Calculated properties

| Formula | Symmetry | Method | Cell volume per atom [A^3/atom] |
|---|---|---|---|
| HfPt7Cu | P312, #149 | DFT-r2SCAN | 15.3 |
| Mn2Fe2NiBi4 | C2/m, #12 | DFT-r2SCAN | 21.2 |